gas-phase silyl group transfer between Al(CH3)3 and SiH4 producing Al(SiH3)(CH3)2 and CH4; ωB97M-V//ωB97X-D3(BJ); Eckart tunneling coefficient of the highest-lying transition state at 100 °C 4.6; Eckart tunneling coefficient of the highest-lying transition state at 200 °C 2.3; Eckart tunneling coefficient of the highest-lying transition state at 300 °C 1.7; Eckart tunneling coefficient of the highest-lying transition state at 400 °C 1.5
the gas-phase ion-pair formation e⁻ + HfF(NMe2) → Hf(NMe2)⁺ + F⁻ + e⁻; ωB97M-V//ωB97X-D3(BJ) (remark: not checked against measurements); thermochemical onset at 0 K 9.38 eV
P21/c monoclinic phase of Hf0.5Zr0.5O2 with Y dopants at 6.25% of cation sites and charge-neutralizing O vacancies at 1.56% of sites, in-plane cell vectors of the polar phase's (001) plane scaled by -1% biaxial strain, own orientation of lowest energy, one special quasi-random Hf15Zr15Y2O63 cell; r²SCAN (remark: not checked against measurements); smallest pseudocubic lattice constant 5.016 Å; intermediate pseudo-cubic cell parameter 5.225 Å; length of the longest pseudocubic cell edge 5.367 Å
clean C54-TiSi2(001), tricarbonyl(trimethylenemethane)ruthenium adsorbed on a full inhibitor layer of pyridine (bound by pyridine → C5H4N* + H*; 3.8 per nm²), less one molecule per cell,, simulation cell cross-section 1.57 nm²; transition-state theory on optB88-vdW//r2SCAN+rVV10 (remark: not checked against measurements; the slab has a lower form; with estimated vibrations); Arrhenius activation energy of molecular desorption at 250 °C 0.72 eV; log10(k_des/s⁻¹) for molecular desorption at 150 °C 9.0; log10(k_des/s⁻¹) for molecular desorption at 250 °C 10.7; log10(k_des/s⁻¹) for molecular desorption at 350 °C 11.7
SnO2 (P42/mnm) with Mo on 4.17% of the Sn sites (1.1×10²¹ cm⁻³), periodic array of neutral dopants, at the undoped r2SCAN lattice, no spin-orbit coupling; TASK on r2SCAN geometries (remark: not checked against measurements); mean energy of the majority-spin Mo d level in the conduction band (above the valence band edge) 3.05 eV; bottom of the majority-spin Mo d level in the conduction band (above the valence band edge) 3.04 eV; top of the majority-spin Mo d level in the conduction band (above the valence band edge) 3.07 eV; filling of the majority-spin Mo d level in the conduction band 0.0 %; share on Mo of the majority-spin Mo d level in the conduction band 77 %
3C-SiC crystal (F-43m) with 1.8×10²¹ indium atoms per cubic centimeter incorporated on 3.7% of its silicon sites, regularly spaced neutral dopants, constrained to the pristine r2SCAN cell, no SO coupling; r²SCAN (remark: not checked against measurements; its carriers are neither clearly free nor bound); net magnetic moment per dopant 0.85 μ_B; In magnetic moment 0.07 μ_B; spin moment on the atoms adjacent to In 0.28 μ_B
polar orthorhombic (Pca21) Hf0.5Zr0.5O2 with Gd on 6.25% of the cation sites and compensating vacancies on 1.56% of the O sites, (001) film at -3% biaxial strain, one quasi-random Hf15Zr15Gd2O63 cell, uniform polarization reversal through the tetragonal structure; r2SCAN+rVV10; mean anion–cation relative displacement 0.569 Å; average effective charge carried by an anion during switching -2.07 e
gas-phase ion-pair formation e⁻ + Ir(MeCp)(chd) → Ir(MeCp)⁻ + chd⁺ + e⁻, chd: 1,3-cyclohexadiene; r2SCAN-D4//ωB97X-D3(BJ) (remark: not checked against measurements); thermochemical onset at 0 K 11.39 eV